First-principles data

According to r2SCAN, interstitial H near the interface of SiO2 on the polar faces of 4H-SiC (1.6 Å into the amorphous SiO2 from interface 1, the Si face, (0001), of 4H-SiC against SiO2, bonded to 1 O at charge +1, bonded to 1 Si at charge -1) (remark: one site in one model; its depth differs with its charge; the same calculation in HSE06 missed its lab check) has a transition level above valence band of 4H-SiC (+1/-1) of 2.05 eV.